Calculated properties

Task: estimate the r2SCAN result for tetragonal Ca2Pd4AlGe3 (space group #115).
Answer: electron occupation of the 4p subshell per germanium atom 3.1 and EF-referenced center of mass of the occupied Ge 4p partial DOS -3.20 eV

Q: What does r2SCAN give for monoclinic La4Al2O9 (space group #14)?
A: The ΔE_hull is 12 meV per atom, the atomization energy per atom is 6.86 eV per atom and the D_calc is 5.28 g cm⁻³.

Task: estimate the r2SCAN+rVV10 result for monoclinic C4H18B12 (space group #15).
Answer: avg. Bader charge (C) -0.93 e, avg. Bader charge (H) -0.38 e and avg. Bader charge (B) 0.88 e

Task: estimate the r2SCAN+rVV10 result for RbAsS3 (space group P21).
Answer: effective mass of holes at an angle of 24° to [101] 1.0 m_0, mh* along b 1.7 m_0 and effective mass of holes at an angle of 6° to [10−1] 4.9 m_0